formula; system; theory; remark; shortest Ru–Al bond length [angstrom]; longest Ru–Al bond [angstrom]; shortest Ru–Ru bond length [angstrom]; maximum Ru–Ru bond length [angstrom]; Ru–Sn bond length to the adsorbate [angstrom]
bare RuAl(110); "surface Ru atom (bonded to 6 Al and 4 Ru, and to Sn of the adsorbate; level with the adsorbate-free surface's top heavy atom) beside reacted SnCl4 (split into Cl2Sn (on Ru) and 2 × Cl (on Al and Ru)), coverage 1.00 per nm²"; r2SCAN+rVV10; other products may be lower; 2.51; 2.61; 2.92; 3.06; 2.50